DFT results

Formula & Symmetry & Functional & Remark & Highest-frequency Γ mode without LO–TO splitting [cm⁻¹] \\
\hline
Sr$_{2}$Pd$_{3}$ZnGa$_{4}$ & No. 115 & PET-OMat-S (machine-learned potential) & without LO-TO splitting & 183 \\